DFT results

Calculations on C4Te6 (space group P21/c, monoclinic) with rVV10 yield an effective mass of electrons of 0.57 m0.

With DFT (PBEsol), we obtain for BaCa5O6 (space group C2/m, monoclinic) (using the BaSr5O6 cell parameters) (remark: doubtful) an effective mass of electrons of 0.35 m0.

With DFT (PBEsol), we obtain for perovskite potassium zinc fluoride (+2.4% biaxial strain in (110), no Poisson relaxation) an effective mass of electrons of 0.43 m0.

Calculations on SrPbSn2O6 (space group P4/nbm) with DFT (r2SCAN) yield an effective mass of electrons of 0.44 m0.

With GLLB-SC, we obtain for Mg6S5Se (space group C2/m, monoclinic) (remark: doubtful) an effective mass of electrons of 0.38 m0.

With EV93, we obtain for Lu2Bi4O9 (space group C2/m, monoclinic) an effective mass of electrons of 1.12 m0.

With hybrid DFT (HSE06), we obtain for K2ScInO4 (space group P-6m2) an effective mass of electrons of 0.49 m0.

Calculations on C5RuSe5 (space group C2/c, monoclinic) (P = 2 GPa) with DFT (LDA) yield an effective mass of electrons of 4.69 m0.

With DFT (PBEsol), we obtain for LiCa2AgCl6 (space group R3, rhombohedral) (-1% (0001) biaxial strain) an effective mass of electrons of 0.48 m0.

Calculations on Sr3MoO6 (space group P21/c, monoclinic) (+2% biaxial strain in (100), no Poisson relaxation) with DFT (r2SCAN) yield an effective mass of electrons of 1.08 m0.

Calculations on gamma-tungsten trioxide (+1% (010) biaxial strain) with hybrid DFT (HSE06) yield an effective mass of electrons of 0.39 m0. Measurements on unstrained WO3 (P21/c) find an electron mass of 0.9 m_e (298 K, approximate value).

With LAK, we obtain for InNbO4 (space group P2/c) (remark: doubtful) an effective mass of electrons of 1.89 m0.